Computed values

According to r2SCAN+rVV10 with HSE06 band edges, the point defect O_{i} in ZnTe (at the chemical-potential limit giving the lowest formation energy, Δμ(O) = -2.27 eV (elemental reference)) (remark: a lower state may be missing; not checked against measurements) has a formation energy with Fermi level at valence band top (charge 0) of 1.88 eV, a formation energy with Fermi level at valence band top (charge -2) of 4.33 eV and a formation energy with Fermi level in mid gap of 1.88 eV. At the r2SCAN with HSE06 band edges level, the point defect N_{O} in B-Ta2O5 (at the 8f Wyckoff position with 2 Ta nearest neighbors averaging 1.92 Å, under the most favorable growth conditions for the defect, Δμ_N = -1.03 eV and Δμ_O = -3.55 eV with respect to the pure elements) (remark: an unsure finite-size correction; not checked against measurements) shows a formation energy with Fermi level at valence band top (charge +5) of -6.99 eV.